Computed values

HfSHBr (R3m) by DD-RSH-CAM -> theoretical VBM–CBM gap 3.4 eV
monoclinic Nb<sub>2</sub>Sn<sub>3</sub>S<sub>7</sub>Se<sub>3</sub> (Cm, monoclinic) by HSE06+D3(BJ) -> theoretical VBM–CBM gap 0.3 eV